Computed values

Sn3Co2Fe (Cmmm), under uniaxial strain of +1% in the [100] direction, other dimensions fixed
functional: PBE
magnetic moment: 0.3 μ_B/atom

MoWSe3Te (P3m1)
functional: HSE06
calculated minimum vertical band gap: 1.881 eV

DyPt2Si2 (P4/nmm)
functional: r2SCAN
volume per atom: 17 A^3/atom

HgMg5S6 (P3m1)
functional: PBEsol
hole eff. mass (directional harmonic avg.): 0.470 m_e

YGdO2 (R3m), biaxially strained by +2% in the (0001) plane, cell otherwise fixed
functional: PBE
Fermi velocity averaged over the Fermi surface: 1.583 10⁵ m/s
largest local spin magnetic moment μ_spin: 6.894 μ_B
E(ε) − E(0): 8.709 meV atom⁻¹
mean in-plane stress (negative in compression): 4.225 GPa

WC-type NbN (P-6m2), +3.6% shear strain between [1-100] and [11-20]
functional: PET-OMat-S (machine-learned potential)
E(ε) − E(0): 8.575 meV atom⁻¹
shear stress τ: 7.016 GPa

GaAuScY (P-43m), (001) in-plane biaxial strain of +1.6%
functional: B3LYP
calculated band gap: 0.0 eV

PbGe7 (Pmm2)
functional: PBE
bulk modulus B: 52 GPa

Sn3CaBa2O9 (Cmmm)
functional: HSE06
calculated minimum vertical band gap: 3.092 eV

21R-SiC (R3m), +1.6% biaxial strain in the (0001) plane, other dimensions held
functional: vdW-DF-C09
calculated minimum vertical band gap: 2.884 eV
observed: unstrained SiC (3C, F-43m): smallest direct gap 6.0 eV (298 K)

Co2CaSi4O12 (C2)
functional: optB88-vdW
magnetic moment: 0.4 μ_B/atom

Y2SSe2 (P-6m2)
functional: PBEsol
volume per atom: 29 A^3/atom